* Ni7GaAs2 (I4/mmm), (001) surface: PET-MAD MLIP molecular adsorption energy of H2 (MLIP-relaxed structures) -0.62 eV